Computed values

1. Mg4MoTeO10 [Amm2]: MACE-MPA-0 (machine-learned potential) highest Γ-point phonon frequency of the simulation cell 791.6 cm-1
2. orthorhombic TiHf₂N [#71]: LDA DOS within ~0.2 eV of E_F 0.627 states/eV per atom, average electron speed at the Fermi level 3.340 10⁵ m/s
3. trigonal VMnInH₆ [#149]: PBEsol lowest zone-centre optic mode frequency (negative when imaginary) -165.0 cm-1
4. Fe6SnGe [P4/mmm], on the lattice of Fe6GaGe: PBEsol DOS within ~0.2 eV of E_F 0.811 states/eV per atom, spin polarisation of the electronic states near the Fermi level -66.54 %, maximum local spin moment 2.152 μ_B
5. monoclinic SnCuYS₃ [#11]: PBEsol (remark: doubtful) electron effective mass m* 0.53 m_0
6. Au3Cu [Pm-3m], -4.5% uniaxial strain along [111]: PET-OMAD-S (machine-learned potential) (remark: without LO-TO splitting) top zone-centre optical mode 179 cm-1
7. rhombohedral VSr₃PO₈ [#160]: PBEsol lowest zone-centre optic mode frequency (negative when imaginary) -74.07 cm-1, one-third of the trace of the high-frequency dielectric tensor 3.577, directionally averaged long-wavelength refractive index 1.891, double refraction (n_e − n_o) 0.007
8. monoclinic ordered KLiTe₀.₂₅Se₀.₇₅ [#6]: PBEsol polycrystalline longitudinal elastic wave velocity v_l 3.710 km/s, shear sound speed (polycrystalline) 2.179 km/s, elastic-constant Debye temperature T_D 248.0 K
9. Sc4SeS5 [Pm]: r2SCAN V/N 22.5 Å³/atom
10. orthorhombic TaY₃N₄ [#65]: PBEsol (remark: without LO-TO splitting) top zone-centre optical mode 593 cm-1
11. orthorhombic ordered Sc₂Sn₀.₅Si₀.₅O₂ [#65]: optPBE-vdW V/N 16.7 Å³/atom
12. orthorhombic MoNb₅ [#65]: HSE12+SOC V/N 17.4 Å³/atom
13. tetragonal AlSc₂N₃ [#139], 1.5 GPa: r2SCAN theoretical bandgap 0.65 eV
14. tetragonal MnCaAs [#129], at the lattice parameters of BaMnAs: rVV10 mean distance to the closest neighbouring atom 2.673 angstrom, ⟨d⟩ from the Ca site to its 12 NNs 3.405 angstrom
15. La4Cu3Ge [Pmm2], +0.8% biaxial strain in the (001) plane: PBEsol DOS within ~0.2 eV of E_F 1.123 states/eV per atom, E_strain 0.458 meV per atom, mean biaxial stress (tension positive) 0.261 GPa
16. Ca2MoO5 [C2], at 6 GPa: PBEsol V/N 13.8 Å³/atom
17. monoclinic SnSc₂Se₄ [#12]: BLYP enthalpy of formation -1.36 eV per atom
18. tetragonal PdNiZr₄ [#97]: HSE06 enthalpy of formation -0.39 eV per atom
19. orthorhombic calcium tin oxide (CaSnO₃) [#74]: r²SCAN+rVV10 (remark: doubtful: it includes the strain energy of another functional's geometry) enthalpy of formation -2.61 eV per atom
20. RaS2 [C2/c]: HSE06 V/N 32.0 Å³/atom
21. Y3IrNi2Al3 [P-62m]: LDA DOS within ~0.2 eV of E_F 0.763 states/eV per atom
22. tetragonal InFe₂MoN [#123]: r2SCAN enthalpy of formation -0.03 eV per atom
23. Au3VSe4 [P-43m], -0.75% biaxial strain in the (110) plane: HSE06 theoretical minimum direct band gap 1.560 eV, E_strain 0.546 meV per atom, mean biaxial stress (tension positive) -0.419 GPa
24. Ti3In [I4/mmm]: LDA (VWN) (remark: doubtful: it includes the strain energy of another functional's geometry) ΔE relative to Pm3̄m 1.66 meV per atom